First-principles data

Q: What does r2SCAN+rVV10 give for layered hexagonal (held flat) AlN with Be on 25% of the cation sites and Ti on 25% of the cation sites (stress-free, one quasi-random Al24Be12Ti12N48 cell)?
A: The effective number of nearest neighbors of N is 4.2 and the average bond length l_av of N is 1.908 Å.

Q: What does DFT (r2SCAN) give for the (N_O–Si_Y) defect complex in cubic yttrium oxide (charge-state-specific ground-state geometry) (remark: not checked against measurements)?
A: The donor level (+1/0) above E_v is 1.61 eV, the pressure coefficient of the (+1/0) charge transition level with respect to the valence band edge is -11 meV/GPa and the pressure derivative of the (+1/0) level depth below the conduction-band minimum is 38 meV/GPa.

Task: estimate the DFT (PBEsol) result for the band of the Mo-O stretch of O bonded to Mo and Si (mixed with the Si-O stretch of O bonded to Mo and Si; bend of OH bonded to Si; one mode per cell) at the reacting site before the step O-MoCl4* + BEt3 → O-MoEtCl3* + BEt2Cl (earlier: MoCl5 binds at O-H and loses Cl as HCl) on α-cristobalite SiO2(101) with 4.9 single silanols per nm² (1.6 nm² cell) (remark: not checked against measurements).
Answer: infrared intensity per cell for polarization perpendicular to the surface 330 km/mol

Task: estimate the ωB97M-V/SMD//B3LYP-D4 result for the aqueous cleavage of the Ga-N bond of Ga(OH)2(H2O)-NHGa(OH)2(H2O) (a cluster model of GaN) by HCl (3 further explicit waters, etchant at 1 mol/L, its parts already together, a path on which the metal first binds the new group) (remark: this method missed its lab check; includes the metal's uptake of water; the metal may hold too few waters; forms with a further bridge, which can be much lower, were left out).
Answer: reactant-complex free energy at 25 °C, referenced to the free reactants -35.9 kJ/mol

Task: estimate the DFT (r2SCAN) result for one impact of a neutral 50 eV Ar atom on clean Si(100)-p(2×2) asymmetric-dimer surface after addition of 13.5 F/nm² (incident at 30° from the normal, on a line that passes 1.53 Å from F 1.0 Å above the top and 1.74 Å from F 0.9 Å above the top, slab at 0 K, at the moment of the greatest force on the projectile) (remark: not checked against measurements; one trajectory, not a mean).
Answer: potential energy with respect to the substrate at rest and the projectile at infinite separation 17.98 eV

Q: What does DFT (PBEsol) give for the polar Pca2₁ phase of HfO2 with 6.25 cat.% La and compensating vacancies on 1.56% of O sites (epitaxially strained to the (001) plane of the polar phase at +1% biaxial strain, in its own lowest-energy orientation, single Hf30La2O63 SQS) (remark: not checked against measurements)?
A: The calculated band gap E_g (counting any defect levels) is 3.53 eV.

Q: What does DD-PBE0 on HSE06 geometries give for Hf on Al's site next to Mg on Al's site in θ-Al2O3 (C2/m) (charge -1, spin 1/2, on the Al site with 6 O at a mean 1.93 Å and the Al site with 6 O at a mean 1.93 Å, about C1 symmetry, nucleus: Hf with 6 O at 2.05 to 2.26 Å, part of the defect and with the most spin) (remark: hardly checked against measurements for such a metal; the orbital term is left out, and may be large; the isotropic part lacks core polarization)?
A: The A_iso(¹⁷⁷Hf) is 209 MHz and the ¹⁷⁷Hf anisotropic hyperfine parameter b (A∥ = a + 2b) is -10.9 MHz.

Q: What does HSE06 on r2SCAN geometries give for an O atom (bonded to 4 Zn; 2.39 Å from the defect) at an O vacancy with one H 3.3 Å away (charge -1; as H on metal; the missing O was bonded to 2 In and 2 Zn; the metals nearest to the vacant site are In at 1.6 Å, Zn at 1.8 Å, Zn at 2.0 Å, Zn at 2.3 Å and Zn at 3.6 Å) in a-InGaZnO (In:Ga:Zn = 5:1:6) (remark: such values missed their lab check; a learned potential made the glass; it may ionize in a larger cell; metals trap two of the electrons, and in HSE06 such forms are almost never as stable as charge +1)?
A: The ¹⁷O NMR quadrupolar coupling parameter C_Q is 1.53 MHz.